Simulation summary

Within HSE06, the FrCuO2 (1 0 0) surface (Cmcm) (13.7 Å film) is found to have an avg. NN distance rNN of 2.095 Å, a z_max − z_min of the slab's atomic positions of 11.24 Å and a separation of the closest pair of atoms of 1.810 Å.

A slab model of the (001) surface of Y3Sc2 (about 8 Å thick ({11-21} on the underlying hexagonal axes), with La for the outermost Sc) was studied in PBEsol, where its avg. NN distance rNN equals 3.228 Å, its geometric thickness (center to center of the outermost atoms) equals 7.668 Å and its nearest-neighbour distance from a substitution site to the rest of the slab equals 3.190 Å.

Within PBEsol, the (001) surface of CoNi5 (P2/m) (6.0 Å film) is found to have an avg. NN distance rNN of 2.417 Å, a z_max − z_min of the slab's atomic positions of 3.947 Å and a separation of the closest pair of atoms of 2.415 Å.

Within r2SCAN, the (001) surface of PtAu4Ag4 (I4/mmm) (8.2 Å film) is found to have an avg. NN distance rNN of 2.821 Å, a z_max − z_min of the slab's atomic positions of 6.209 Å and a separation of the closest pair of atoms of 2.791 Å.

The (10-10) surface of Sc2RuAl3 (P63/mmc) (13.7 Å film) was studied in r2SCAN, where its avg. NN distance rNN equals 2.738 Å, its z_max − z_min of the slab's atomic positions equals 12.28 Å and its separation of the closest pair of atoms equals 2.582 Å.

The (100) surface of Mg3Rh2Zn4 (C2/m) (12.5 Å film) was studied in r2SCAN, where its avg. NN distance rNN equals 2.629 Å, its z_max − z_min of the slab's atomic positions equals 11.61 Å and its separation of the closest pair of atoms equals 2.505 Å.

Within PBEsol, the (11-20) surface of ZrNiSi (P63mc) (8.0 Å film) is found to have an avg. NN distance rNN of 2.395 Å, a z_max − z_min of the slab's atomic positions of 6.083 Å and a separation of the closest pair of atoms of 2.334 Å.

Within PBEsol, the (11-20) surface of BaIrRhCu (R3m) (6.5 Å film) is found to have an avg. NN distance rNN of 2.587 Å, a z_max − z_min of the slab's atomic positions of 4.507 Å and a separation of the closest pair of atoms of 2.399 Å.